DFT results

| Formula | Symmetry | System | expt. | Theory | Remark | Result |
|---|---|---|---|---|---|---|
| bismuth oxysulphide | No. 58 | Hᵢ | - | the study of a defect (r2SCAN, against HSE06's band edges) | - | ΔHf of the defect at EF = E_VBM + Eg/2 in its most favorable growth limit 0.39 eV |
| Ga₂Ca₃P₄ | No. 15 | - | - | HSE | - | calculated band gap 1.7 eV |
| LaKTe₄ | No. 125 | - | - | r²SCAN | - | mass density 5.20 g/cm3; energy relative to the most stable decomposition products 3 meV atom⁻¹; crystal binding energy relative to isolated atoms 3.50 eV per atom |
| Ga₃CuSr₄(001) | No. 25 | - | - | RPBE | - | DFT (RPBE) adsorption energy for H* -0.24 eV; DFT-RPBE OH adsorption energy -1.53 eV; DFT-RPBE adsorption energy of atomic hydrogen minus that of OH 1.29 eV |
| Al₅O₈H | No. 186 | - | - | HSE | - | formation enthalpy -2.9 eV per atom |
| CuSb | No. 194 | - | - | r²SCAN | - | mass density 7.99 g/cm3; energy relative to the most stable decomposition products 40 meV atom⁻¹; crystal binding energy relative to isolated atoms 3.18 eV per atom; density of states at the Fermi energy 0.44 per eV per atom |
| Ba₂UO₁₀P₂ | No. 12 | - | - | r²SCAN | - | formation enthalpy -3.1 eV per atom |
| Ti2TaC2 | C2/c | interstitial H | - | r²SCAN | - | binding energy (BE) of one additional H atom 0.67 eV; volume change on inserting one H atom 0.2 Å3; ΔM_tot of the cell on adding one H atom 0.00 Bohr magnetons |
| brannerite-type thorium titanate | - | - | - | r2SCAN+rVV10 | - | shear modulus of elasticity 70 GPa; modulus of elasticity 183 GPa |
| AgTbBaS₃ | No. 12 | - | - | DD-r2SCANH | 4f levels left out | DD-r2SCANH minimum direct gap minus fundamental gap 0.04 eV |
| TeSeO₄ | No. 9 | - | density = 4.927 g/cm³ (X-ray diffraction) | r2SCAN+rVV10 | - | mass density 4.94 g/cm3; energy relative to the most stable decomposition products -5 meV atom⁻¹; crystal binding energy relative to isolated atoms 3.70 eV per atom |
| PdBF₅ | No. 85 | - | - | r2SCAN+rVV10 | - | shear modulus of elasticity 22 GPa; modulus of elasticity 57 GPa |
| Pd₄Y₃(101̄0) | No. 148 | - | - | r²SCAN | - | specific surface energy 1.2 J/m2 |
| AlZnSbTe | No. 160 | - | - | HSE06+D3 | - | formation enthalpy -0.3 eV per atom |
| Ag₃SbSe₄ | No. 121 | - | - | HSE | - | calculated band gap 0.5 eV |
| HfVO4 | C2/m | - | - | r2SCAN+U | - | mass density 6.25 g/cm3; energy relative to the most stable decomposition products 48 meV atom⁻¹ |
| Co16CrGe7O32 | P-43m | - | - | HSE | - | V/N 10 Å^3/atom |
| Sr6ScGa(BO3)6 | R-3 | - | - | HSE | - | calculated direct band gap 6.77 eV; calculated band gap with SOC 6.67 eV; mass density 4.31 g/cm3; energy relative to the most stable decomposition products 2 meV atom⁻¹ |
| Cs3(SeH)Se | P21/c | - | - | r2SCAN+rVV10 | - | incompressibility 14 GPa |
| BeDyGe | No. 187 | - | - | r²SCAN | 4f moments left out | magnetic moment 0.0 Bohr magnetons per atom |
| Cu3HfTe4 | P-43m | (100) surface | - | RPBE | relaxed again to a volume 9% larger than its try's | DFT-RPBE CO adsorption energy -1.04 eV |
| Cu₂SrAs₂(105) | No. 139 | - | - | r²SCAN | - | specific surface energy 0.6 J/m2 |
| CsCl-type CoFe | - | - | - | the RPA on formation and cohesion (on r2SCAN's orbitals) | - | cohesive energy E_coh from ACFDT-RPA 4.34 eV per atom |
| copper germanium sulphide(101) | No. 44 | slab: large | - | BEEF-vdW, on RPBE's structures | - | ΔE_ads of H* (DFT, BEEF-vdW) -0.29 eV |